rhombohedral Hf2TiVN4 (11-20) (space group R-3m) (4.6-Å-thick slab) was studied in PBEsol, where its surface energy equals 2.9 J/m².